Within r²SCAN-L, MgLa2HfO6 (space group R-3) is found to have a mean electron effective mass of 2.84 electron masses.
MgBe3Se3Te (space group Pmm2) was studied in DFT-r2SCAN, where its mean electron effective mass equals 0.36 electron masses.
ZrSn3S6Se2 (space group C2/m) was studied in DFT-r2SCAN, where its mean electron effective mass equals 0.44 electron masses.
Within MGGAC, Y3CuS6 (space group P-1) is found to have a mean electron effective mass of 1.43 electron masses.
Within r²SCAN+D3(BJ), Cs6B2S5O (space group Pm) is found to have a mean electron effective mass of 0.70 electron masses.
Rb2SeF4Br2 (space group I4/mmm) was studied in DFT-PBEsol (remark: doubtful), where its mean electron effective mass equals 0.55 electron masses.
Within DFT-HSE06, Rb6OTe2 (space group P-3m1) is found to have a mean electron effective mass of 0.29 electron masses.
ScSbS2 (space group P1) was studied in DFT (LDA), where its mean electron effective mass equals 0.52 electron masses.
Sn3STe2 (space group Cm) was studied in DFT-r2SCAN (remark: doubtful), where its mean electron effective mass equals 0.15 electron masses.
Cd2Hg3Zn3Se8 (space group P3m1) was studied in DFT-r2SCAN (remark: doubtful: the gap is so narrow that the bands may be inverted), where its mean electron effective mass equals 0.04 electron masses.
Within DFT-HSE06, KNaTe (space group P-62m) is found to have a mean electron effective mass of 0.22 electron masses.
LiCd2AlSe4 (space group I-42m) was studied in N12, where its mean electron effective mass equals 0.17 electron masses.
Within DFT (LDA), Bi4Te4I3Cl (space group Cm) is found to have a mean electron effective mass of 0.25 electron masses.
Within SOGGA, Sr3Se2Te (space group P-3m1) is found to have a mean electron effective mass of 0.35 electron masses.
Within TASK, SnSi5 (space group P3m1) is found to have a mean electron effective mass of 0.28 electron masses.
Within DFT-r2SCAN, Y2Sc3N5 (space group R3m) (remark: doubtful) is found to have a mean electron effective mass of 0.92 electron masses.
Within DFT-PBEsol, Mg3BeS2Se2 (space group R3m) is found to have a mean electron effective mass of 0.24 electron masses.
Ag2AsPN4 (space group I-4) was studied in DFT-r2SCAN, where its mean electron effective mass equals 0.30 electron masses.
NaCaAt3 (space group P6_3/mmc) was studied in DFT-r2SCAN, where its mean electron effective mass equals 0.29 electron masses.
Within DFT-r2SCAN, In4Al3GaO12 (space group P-1) is found to have a mean electron effective mass of 0.27 electron masses.
Within DFT (LDA), Sc2H2IBr3 (space group P3m1) is found to have a mean electron effective mass of 1.26 electron masses.
BaCa3CdTe5 (space group Cm) was studied in DFT-PBEsol, where its mean electron effective mass equals 0.63 electron masses.
Li2TiCl6 (space group R-3) was studied in rVV10 (remark: doubtful), where its mean electron effective mass equals 3.39 electron masses.
Ba4Pb2BiAsSb2 (space group Pm) was studied in DFT-r2SCAN, where its mean electron effective mass equals 0.24 electron masses.